DFT results

- ZnCa2LiN (P4/mmm, no. 123), (221) surface plane: r²SCAN surface energy 0.45 J/m2